Computed values

- Rb2Pu(PO4)2 in P-3: r²SCAN E_form -2.73 eV per atom
- Ir4Sr2SbAs3 in P-4m2, #115: r²SCAN E_form -0.59 eV per atom
- OsCrLi4O6 in C2, #5: r²SCAN+U E_form -2.06 eV per atom
- Zr4AuN3 in P63/mmc, #194: r²SCAN E_form -1.56 eV per atom
- GaMnO3 in Cmcm, #63: r²SCAN+U E_form -2.05 eV per atom
- La8Ge5Sb in I-4, #82: r²SCAN E_form -1.03 eV per atom
- Ra2CaRuO6 in Fm-3m: r²SCAN E_form -2.38 eV per atom
- phosgenite (Pb2CO3Cl2): r²SCAN E_form -1.47 eV per atom
- GaKGeS4 in P21, #4: r²SCAN+rVV10 E_form -0.91 eV per atom
- TaPd5As in P4/mmm: r²SCAN E_form -0.39 eV per atom
- Pt2Ta4C in Fd-3m, #227: r²SCAN E_form -0.66 eV per atom
- Nb11Al2K4O20F in I4/mmm, #139: r²SCAN E_form -2.68 eV per atom
- Ba2Gd2Co4O11 in P2/m: r²SCAN+U E_form -2.26 eV per atom
- PtNbGe in Pnma, #62: r²SCAN E_form -0.58 eV per atom
- FeCa2SbO6 in P21/m, #11: r²SCAN+U E_form -2.45 eV per atom
- SrGdO4B in Pnma, #62: r²SCAN E_form -3.30 eV per atom
- Ba3PdO in C2/c: r²SCAN+rVV10 E_form -1.29 eV per atom
- CaYAgTeSe2 in Cmcm: r²SCAN+rVV10 E_form -1.55 eV per atom
- NbMnAs2 in Pnma: r²SCAN E_form -0.56 eV per atom
- MnCs2H6 in P63mc, #186: r²SCAN E_form -0.21 eV per atom
- FeAs2O in Pmc21, #26: r²SCAN+rVV10 E_form -0.44 eV per atom
- Ru2Si in C2/m, #12: r²SCAN E_form -0.38 eV per atom
- Pd2Ni2Zr2HfSb4 in Pm, #6: r²SCAN E_form -0.64 eV per atom
- Pt15PdMg4 in P4/mmm, #123: r²SCAN E_form -0.52 eV per atom